Calculated properties

Crystal	System	Theory	Remark	Result
gaseous IrCp(CO)(OH2)	name: aqua(carbonyl)(cyclopentadienyl)iridium	r2SCAN-D4//ωB97X-D3(BJ)	not checked against measurements	first vertical ionization energy 6.34 eV; IP_ad 6.24 eV; EA_v 0.30 eV; electron affinity (adiabatic, anion in loosely held pieces) 1.42 eV; E(neutral) − E(anion) at the optimised anion geometry (weakly bound fragments) 2.13 eV
gaseous BH2(OH2)	name: aquadihydridoboron	ωB97M-V//ωB97X-D3(BJ)	not checked against measurements; the neutral has a lower form	first vertical ionization energy 6.58 eV; IP_ad 5.52 eV; electron affinity (adiabatic, anion in loosely held pieces) 3.56 eV
gaseous POCl	name: chlorooxophosphorus	r2SCAN-D4//ωB97X-D3(BJ)	not checked against measurements	first vertical ionization energy 11.02 eV; IP_ad 10.77 eV; EA_v 1.12 eV; adiabatic electron affinity 1.48 eV; vertical photodetachment energy of the anion 1.70 eV
gaseous SiCl3(O2CH)	name: trichloro(formato)silane	CCSD(T)//ωB97X-D3(BJ)	not checked against measurements	first vertical ionization energy 11.59 eV; IP_ad 10.79 eV; adiabatic electron affinity 0.66 eV; vertical photodetachment energy of the anion 3.06 eV
gaseous SnCl3(SMe)	name: trichloro(methanethiolato)tin	r2SCAN-D4//ωB97X-D3(BJ)	not checked against measurements	first vertical ionization energy 9.65 eV; IP_ad 9.20 eV; EA_v 0.97 eV; adiabatic electron affinity 2.25 eV; vertical photodetachment energy of the anion 3.36 eV
gaseous InF2	name: indium difluoride	r2SCAN-D4//ωB97X-D3(BJ)	not checked against measurements	first vertical ionization energy 10.13 eV; IP_ad 9.09 eV; EA_v 2.61 eV; adiabatic electron affinity 3.03 eV; vertical photodetachment energy of the anion 3.33 eV
gaseous RuCl2Br	name: bromodichlororuthenium	r2SCAN-D4//ωB97X-D3(BJ)	not checked against measurements	first vertical ionization energy 9.16 eV; EA_v 2.74 eV; adiabatic electron affinity 3.37 eV; vertical photodetachment energy of the anion 3.79 eV
gaseous RuOBr2	name: dibromooxoruthenium	r2SCAN-D4//ωB97X-D3(BJ)	not checked against measurements; a ground state's spin is unsure	first vertical ionization energy 9.08 eV; IP_ad 9.07 eV; EA_v 2.50 eV; adiabatic electron affinity 2.81 eV
gaseous nBuOH	name: 1-butanol	CCSD(T)//ωB97X-D3(BJ)	-	first vertical ionization energy 10.63 eV
gaseous GaMe(O2CH)	name: (formato)(methyl)gallium	r2SCAN-D4//ωB97X-D3(BJ)	not checked against measurements	first vertical ionization energy 7.96 eV; IP_ad 6.81 eV; EA_v 0.94 eV; adiabatic electron affinity 1.52 eV; vertical photodetachment energy of the anion 2.08 eV
gaseous SiF3(OSiMe3)	name: trifluoro(trimethylsiloxy)silane	B2GP-PLYP-D3(BJ)//ωB97X-D3(BJ)	not checked against measurements	first vertical ionization energy 10.88 eV; IP_ad 9.73 eV
gaseous YMe2(OH)	name: hydroxodimethylyttrium	ωB97M-V//ωB97X-D3(BJ)	not checked against measurements	first vertical ionization energy 8.45 eV; IP_ad 7.77 eV; EA_v 0.31 eV; adiabatic electron affinity 0.52 eV; vertical photodetachment energy of the anion 0.62 eV